DFT results

crystal & space group & case & functional & remark & result \\
\hline
SbSeCl & P3m1 & sheet, 3 layers & rVV10 & doubtful & ionization energy 4.6 eV \\
Cr8Ru & I4/mmm & - & DFT (r2SCAN) & - & elastic tensor component C33 522.9 GPa; elastic tensor component C44 116.2 GPa; VRH Poisson's ratio 0.295; polycrystalline longitudinal sound velocity 7.517 km/s; shear sound speed (polycrystalline) 4.056 km/s; Debye temperature derived from elastic moduli 594.8 K \\
Ba2 Ga1 Sn6 & Fm-3m, No. 225 & Al_Ga, substitution level 1/4 & optB88-vdW & doubtful: it includes the strain energy of another functional's geometry & substitution energy E_sub 0.3 eV \\
Ba2 Mo1 O4 & I4/mmm, No. 139 & - & DFT (r2SCAN) & - & electronic DOS in a window of about ±0.4 eV centered on the Fermi energy 0.391 states/eV per atom \\
RbKSb2S4 & C2 & (100) surface, 15.2 Å film & TASK & - & EA 2.0 eV \\
Cl6 Re1 Tl2 & Fm-3m, No. 225 & Te_Cl, substitution level 1/24 & hybrid DFT (HSE06) & not the ground state; doubtful & cell spin magnetic moment 7 Bohr magnetons; highest spin magnetic moment among all atomic sites 2.580 Bohr magnetons \\
Ga1 Mg1 Ru1 & I4mm, No. 107 & - & DFT-PBEsol & - & Debye temperature derived from elastic moduli 392.8 K \\
B4 Rh3 Sc1 & P63/m, No. 176 & neutral V_B (8-fold site), 32-site supercell & DFT (r2SCAN) & - & electronic DOS in a window of about ±0.4 eV centered on the Fermi energy 0.263 states/eV per atom \\